MACE-MPA-0 (machine-learned potential) predicts that a substitutional In impurity at the Mo site (In$_\text{Mo}$) in D019 Ir$_{3}$Mo (1/6 substitution) has a substitution energy of 1.9 eV.
WC predicts that PtSiS (Pca2$_{1}$) has a hole mass (harmonic mean over directions) of 0.390 m_e.
PBEsol+DMFT gives a neutral O vacancy (site 2 of 5) in Ba2VPO7 (Cm) (33-atom cell) a largest lasting moment of a d shell in the paramagnet of 0.025 μB and a largest instantaneous moment of a d shell of 1.509 μB.
PET-MAD-S 1.6 (machine-learned potential) gives AgAu3Hg4S4 (P-1) a volume of 25 Å³ per atom.
mBEEF predicts that a two-dimensional structure of Ge$_{4}$Se$_{3}$Te (P2$_{1}$/m) (N = 2 layers) has an electron affinity of 3.7 eV.
WC gives Pb$_{2}$MgSe$_{3}$ (10$\bar{1}$0) (P$\bar{3}$m1) (3.6 Å thick) an electron affinity of 3.8 eV.
r2SCAN gives Pt$_{3}$Mn$_{2}$Ti (010) (Cmmm) (5.9 Å thick) (remark: not the ground state; doubtful) a work function of 4.6 eV.
PBEsol predicts that Mn$_{2}$BaGe$_{2}$ (101) (I4/mmm) (7.7 Å thick) has a work function of 3.5 eV.